{"compound": "tetragonal Al5VTaTi", "space_group": "P4/mmm, No. 123", "method": "DFT-LDA", "density of states within about 0.2 eV of the Fermi level [states/eV per atom]": 0.457}
{"compound": "zinc-blende BP", "space_group": "F-43m", "system": "at 6 GPa", "method": "DFT (PBEsol)", "lattice constant a [Å]": 4.471, "density [g/cm³]": 3.105, "mean distance to the nearest neighbour [Å]": 1.936, "shortest distance from B to its first shell of neighbours [Å]": 1.936, "longest distance from B to its first shell of neighbours [Å]": 1.936, "change in volume [%]": -3.277, "experimental value": "BP (cubic, F-43m) at ambient pressure: density 2.97 g/cm³ (theoretical density); BP (zincblende, F-43m) at ambient pressure: a = 4.538 Å (298 K)"}
{"compound": "GeSi7", "space_group": "R3m", "method": "PET-OMAD-S (machine-learned potential)", "shear modulus (Hill average) [GPa]": 49.12, "Young's modulus (Hill average) [GPa]": 123.6, "elastic constant C11 [GPa]": 158.4, "elastic constant C12 [GPa]": 53.20, "elastic constant C13 [GPa]": 44.04, "elastic constant C33 [GPa]": 167.0}
{"compound": "B3 beryllium monosulfide", "method": "PET-MAD-S 1.6+D3(BJ) (machine-learned potential)", "mean lattice thermal conductivity at 300 K [W/(m K)]": 176.5, "mean lattice thermal conductivity at 300 K with a single isotope of each element [W/(m K)]": 193.3}